First-principles data

[MACE-MPA-0 (machine-learned potential)] Li2CaSi2O6 [R-3]: E_form = -2.57 eV atom⁻¹
[PET-OMAD-S (machine-learned potential)] W2AgLaO8 [C2/m], (001) in-plane biaxial strain of -3%: cell volume per atom = 13.7 Å^3/atom